Simulation summary

## baddeleyite (O₂Zr), As substituting for O (As_O), charge +2, spin 1/2, on the O site with 3 Zr at a mean 2.09 Å, about C1 symmetry, nucleus: O with 4 Zr at 2.14 to 2.31 Å, 2.81 Å from the atom with the most spin
HSE06 results
remark: this charge is never the stable one
principal ¹⁷O hyperfine value (smallest in size): -11.9 MHz
principal ¹⁷O hyperfine value (middle in size): -12.0 MHz
principal ¹⁷O hyperfine value (largest in size): -30.3 MHz
core-polarization part of the isotropic ¹⁷O hyperfine coupling: 4.76 MHz

## Sn in place of Si at the (011) twin boundary in C54-phase TiSi₂, 3.53 solute atoms per nm², with a the shortest axis and c the longest
LAK + Landauer transport results
remark: the same calculation in r2SCAN missed its lab check on pure metals' clean boundaries; may not be converged
specific resistance added to the clean boundary's: 0.164 fΩ m²
specific resistance: 0.978 fΩ m²
mean electron reflection probability: 37.6 %
Landauer conductance per area: 0.3842 ×10¹⁵ S/m²

## the reaction Ru(C2H5)Cp(CO)2* → Ru(cyclo[CCHCHCHCH])(C2H5)(CO)2* + H* on Ru(10-11)
harmonic transition-state theory on RPBE//rev-vdW-DF2 results
remark: a ligand is bound by another atom than usual; a pose with a barely broken bond is lower
log10 of the backward rate constant in s⁻¹ (300 °C, per site at unit coverages): -2.7

## amorphous InGaZnO_x (In/Ga/Zn molar ratio 1/3/2), Ga atom (bonded to 5 O; to 4 O without the defect; 3.48 Å from the defect) at interstitial H (charge +1; as a hydroxyl; nearest metals Zn at 2.5 Å, In at 2.5 Å, Ga at 2.5 Å, Zn at 2.6 Å and In at 2.7 Å)
r2SCAN results
remark: not checked against measurements; a learned potential made the glass; without the cell's charged background, about 0.2 eV higher per unit of positive charge; with the core hole its sign may differ
initial-state Ga 1s binding-energy shift (relative to its element's mean in the defect-free film): 0.13 eV
initial-state Ga 1s binding-energy shift (relative to the same atom without the defect): -0.20 eV

## O at the Σ7(321)[-111] symmetric tilt GB in bcc W, interstitial, 1.06 solute atoms per nm²
r2SCAN + Landauer transport results
remark: this method missed its lab check on pure metals' clean boundaries; may not be converged
specific resistance added to the clean boundary's: 0.1 fΩ m²
specific resistance: 1.27 fΩ m²
mean electron reflection probability: 51.4 %
Landauer conductance per area: 0.4048 ×10¹⁵ S/m²

## substitutional B at the Si site 4.2 Å below the Ru/Si-terminated CsCl-type RuSi(110) surface
BEEF-vdW on rescaled rev-vdW-DF2 geometries results
remark: the same calculation in rev-vdW-DF2 missed its lab check on pure metals
substitution energy (B taken from gaseous BH3 minus 3/2 H2, Si returned to solid Si): 0.81 eV

## amorphous InGaZnO_x (In/Ga/Zn molar ratio 1/2/1), O atom (bonded to 2 Ga and 1 Zn; 2.53 Å from the defect) at interstitial H (charge -1; as H on metal; nearest metals In at 1.8 Å, Ga at 2.2 Å, Ga at 2.7 Å, Zn at 3.1 Å and In at 3.1 Å)
r2SCAN results
remark: not checked against measurements; a learned potential made the glass; usually not the lowest form at this charge; without the cell's charged background, about 0.2 eV higher per unit of positive charge; with the core hole its sign may differ
initial-state O 1s binding-energy shift (relative to its element's mean in the defect-free film): -0.01 eV
initial-state O 1s binding-energy shift (relative to the same atom without the defect): -0.13 eV

## (100) surface of Pca2_1 HfO₂, polar axis c, bare, lowest termination found
r2SCAN+rVV10 results
remark: not checked against measurements
surface energy: 1.99 J/m²

## gas-phase reaction HfF3Cl → HfF2Cl + F
ωB97M(2)//PBE0-D3(BJ) results
remark: not checked against measurements
bond dissociation enthalpy at 298 K: 659.2 kJ/mol

## GaInO₄Zn (P2/m, #10), vacancy on the O sublattice (V_O), with its cations ordered, on the O site with 3 In + 1 Zn neighbours at a mean 2.12 Å, net spin 0 μB at charge +2 and 1 μB at charge +1, in a metastable form at charge +2
HSE06 results
remark: one charge is never the lowest (negative U)
transition level above valence band (+2/+1): 2.60 eV
transition level below conduction band (+2/+1): 0.42 eV

## methylated a-SiO₂ (SiOCH model) with 2.8 Si-CH₃ and 1.4 OH per nm², MoOCl4 adsorbed, 1.45 nm² cell
optB88-vdW//r2SCAN+rVV10 results
remark: not checked against measurements; one patch of a glass that a learned potential made; the slab may have a lower form
molecular adsorption energy (negative if bound): -0.87 eV

## bcc-Mo(001)/O/bcc-Mo(001) with an interfacial O areal density of 6.7 nm⁻², listed from the bottom up, close-packed rows parallel
r2SCAN + Landauer transport results
remark: this method missed its lab check on sharp joins of pure metals; an idealized interface; it has moments that may be an artifact
specific resistance: 0.505 fΩ m²
mean electron reflection probability: 38.6 %
Landauer conductance per area: 0.7634 ×10¹⁵ S/m²